Within r2SCAN meta-GGA, a neutral Ag vacancy (site 1 of 3) in Ag<sub>5</sub>CuSn<sub>2</sub> (Pmm2, no. 25) (simulation box of 32 atoms) is found to have an average DOS within approximately ±0.4 eV of the Fermi level of 0.268 states/eV per atom.

Within PBE+D3(BJ), Mo-site Nb in TiMoS<sub>2</sub>Te<sub>2</sub> (P-6m2, no. 187) (Nb doping level: 11.1%) is found to have a lattice constant a of 3.401 angstrom, a length of lattice vector c of 12.45 angstrom, a mean dopant-site bond length (CN = 6) of 2.750 angstrom and a relative variation of the volume per atom of 0.279 %.

A neutral interstitial Cu atom in rocksalt silver(I) bromide (32-site supercell, μ_Ag at the Ag-rich limit) was studied in PET-OMat-S+D3(BJ) (machine-learned potential), where its formation enthalpy equals 1.3 eV.

Within PBEsol+D3, a sheet of Ga4Se3S (Cm) (4 layers) (remark: doubtful) is found to have a VBM depth below vacuum of 5.2 eV.

WGeSi (C2/m) was studied in DFT (PBEsol), where its average volume per atom equals 14 Å3/atom.

Within MEAM (force field), the (110) facet of B2 TiCo (Pm-3m, no. 221) (6.3 Å slab) is found to have a surface energy of 2.9 J/m2.

Within rVV10, Hf-site Lu (6-fold site) in ordered HfSSe<sub>0.5</sub>Te<sub>0.5</sub> (P3m1, no. 156) (on 1 of 8 sublattice sites) is found to have an average DOS within approximately ±0.4 eV of the Fermi level of 0.220 states/eV per atom.

ordered Hf<sub>0.5</sub>Ti<sub>0.5</sub>TaO<sub>4</sub> (I4/mmm, no. 139) was studied in DFT (PBEsol) (remark: doubtful), where its magnetic moment equals 0.1 μ_B/atom.

Within r2SCAN meta-GGA, the (110) facet of tetrataenite (FeNi) (3.5 Å slab) is found to have an E<sub>vac</sub> − E<sub>F</sub> of 4.6 eV.

Se-site As in ZrSn<sub>2</sub>S<sub>5</sub>Se (P3m1, no. 156) (on 1 of 4 sublattice sites) was studied in optB88-vdW (remark: doubtful: the moment doesn't fit the electron count, so bands are partly filled on this k-mesh), where its calculated occupied-unoccupied gap equals 0.000 eV.

Within PET-MAD-S 1.6 (machine-learned potential), the (001) facet of WNbSi<sub>4</sub> (I4<sub>1</sub>/amd, no. 141) (16.0 Å slab) is found to have a surface energy of 2.1 J/m2.

Within r2SCAN meta-GGA, the (110) facet of CaMgGe (F-43m, no. 216) (9.6 Å slab) is found to have a calculated E<sub>gap</sub> of 1.0 eV.

The (010) facet of ordered TiSi<sub>0.5</sub>Ge<sub>0.5</sub> (C2/m, no. 12) (7.3 Å slab) was studied in DFT (PBEsol), where its E<sub>vac</sub> − E<sub>F</sub> equals 4.2 eV.

O1-cobalt dioxide (P-3m1, no. 164) was studied in optB88-vdW (remark: doubtful: the pseudopotential, basis or grid may have caused an error), where its average DOS within approximately ±0.2 eV of the Fermi level equals 0.884 states/eV per atom, its degree of spin polarisation around E<sub>F</sub> equals -50.78 % and its largest on-site spin moment equals 0.574 Bohr magnetons.

A neutral interstitial Cu atom in In<sub>5</sub>Al<sub>2</sub>P<sub>7</sub> (R3m, no. 160) (42-site supercell, all Δμ = 0 relative to the elemental phases) was studied in r²SCAN+D3(BJ)-ATM (remark: doubtful: it includes the strain energy of another functional's geometry), where its formation enthalpy equals 2.0 eV.

Within DFT (PBE), the (101) surface of ScV4N5 (P4/mmm) (11.3 Å film) (remark: doubtful: the cells may differ in a second way, such as a distortion that only some of them made, so their differences needn't come from the stated change) is found to have an average DOS within approximately ±0.2 eV of the Fermi level of 0.550 states/eV per atom.